[LDA] CaLa2TiO6 [P21/c, #14], -1.5% uniaxial strain along [010]: mean electron effective mass = 1.50 electron masses